Computed values

A neutral In-on-Ga antisite (site 1 of 4) in InGa4NAs4 (Cm) (30-atom cell) was studied in PBEsol, where its computed gap between the highest occupied and lowest unoccupied levels equals 0.000 eV. Er substituting for Sc in ScAlO3 perovskite (Pnma) (1 in 8) was studied in HSE06, where its computed gap between the highest occupied and lowest unoccupied levels equals 6.566 eV, its net magnetic moment of the simulation cell (spin only) equals 3 Bohr magnetons and its maximum local spin moment equals 2.958 Bohr magnetons.